Computed values

| compound | symmetry | method | remark | highest optical phonon frequency at Γ [cm⁻¹] |
|---|---|---|---|---|
| WMo2AlN4 | P3m1 | DFT (PBEsol) | without LO-TO splitting | 785 |